DFT results

Q: What does DFT (r2SCAN) give for Sn solute in (001)-oriented Si (+3.5% strain) in contact with Cl at Δμ = −0.45 eV?
A: The surface energy σ is 0.832 J m⁻², the distance to the nearest phase boundary is 0.55 eV and the ΔE (segregation) is -0.0874 eV.

Q: What does our DFT code (LDA) give for Ge solute in (001)-oriented Si (−3% strain) in contact with Sb at Δμ = −0.25 eV?
A: The surface energy σ is 0.749 J m⁻², the potential at the clearing threshold is -0.830 eV, the distance to the nearest phase boundary is 0.58 eV and the ΔE (segregation) is -0.0532 eV.

Task: estimate the PBEsol, for its lowest face result for BaAuSi (space group P2₁3).
Answer: surface formation energy per unit area 0.74 J m⁻² and work function Φ 2.31 eV

Task: estimate the VASP (PBE) result for C solute in (001)-oriented Ge in contact with Sb at Δμ = −0.08 eV.
Answer: surface energy σ 0.287 J m⁻², mean value of the surface stress 0.263 N/m, distance to the nearest phase boundary 0.56 eV and ΔE (segregation) -0.0768 eV

Q: What does r²SCAN, for its lowest face give for Rh₃Te₄ (space group C2/m)?
A: The surface formation energy per unit area is 0.33 J m⁻² and the work function Φ is 4.71 eV.

Task: estimate the r²SCAN, for its lowest face result for Na₂ThAs₂ (space group P3̄m1).
Answer: surface formation energy per unit area 0.23 J m⁻² and surface ionization energy 2.58 eV

Q: What does r²SCAN, for its lowest face give for Ba₃LaRhO₆ (space group R3̄c)?
A: The surface formation energy per unit area is 0.76 J m⁻² and the surface ionization energy is 2.48 eV.

Task: estimate the r²SCAN, for its lowest face result for MgNbF₆ (space group R3̄).
Answer: surface formation energy per unit area 0.32 J m⁻² and surface ionization energy 4.87 eV

Q: What does r²SCAN, for its lowest face give for LaNiGaGe₂ (space group I4mm)?
A: The surface formation energy per unit area is 0.96 J m⁻² and the work function Φ is 3.90 eV.

Task: estimate the r²SCAN, for its lowest face result for Sr₃NdNi₄ (space group R3̄m).
Answer: surface formation energy per unit area 0.35 J m⁻² and work function Φ 2.94 eV

Task: estimate the r²SCAN, for its lowest face result for Pt₂GaPb₂ (space group P3̄m1).
Answer: surface formation energy per unit area 0.19 J m⁻² and work function Φ 3.88 eV